Simulation summary

Crystal & Case & Functional & Remark & Result \\
\hline
amorphous In-Ga-Zn oxide (In:Ga:Zn = 1:4:1) & Ga atom (bonded to 5 O at 1.86 to 2.02 Å), defect-free, quenched sample 7 & LAK on r²SCAN geometries & such values missed their lab check; a learned potential made the glass & gallium-71 quadrupolar coupling C_Q 11.2 MHz \\
amorphous Ga2O3 & Ga atom (bonded to 4 O; 3.51 Å from the defect) at interstitial H (charge +1; as a hydroxyl; nearest metals Ga at 2.4 Å, Ga at 2.5 Å, Ga at 3.0 Å, Ga at 3.1 Å and Ga at 3.2 Å) & DFT (r2SCAN) & such values missed their lab check; a learned potential made the glass & gallium-71 quadrupolar coupling C_Q 35.9 MHz; quadrupolar asymmetry 0.53 \\
amorphous Ga-Zn oxide (Ga:Zn = 1:2) & Ga atom (bonded to 5 O; 3.60 Å from the defect) at interstitial H (charge -1; as H on metal; nearest metals Zn at 1.6 Å, Zn at 1.7 Å, Zn at 2.3 Å, Zn at 2.5 Å and Ga at 2.9 Å) & HSE06 on r²SCAN geometries & such values missed their lab check; a learned potential made the glass; usually not the lowest form at this charge; the sign means little, as η is near 1 & gallium-71 quadrupolar coupling C_Q -26.7 MHz \\
amorphous gallium-zinc oxide (5:1 Ga:Zn) & Ga atom (bonded to 5 O; 3.65 Å from the defect) at an O vacancy holding one H (charge +1; as H on metal; the missing O was bonded to 3 Ga; nearest metals Ga at 1.6 Å, Ga at 1.9 Å, Ga at 2.3 Å, Ga at 3.2 Å and Ga at 3.6 Å) & HSE06 on r²SCAN geometries & such values missed their lab check; a learned potential made the glass; includes a lasting rearrangement of the glass & gallium-71 quadrupolar coupling C_Q -23.2 MHz \\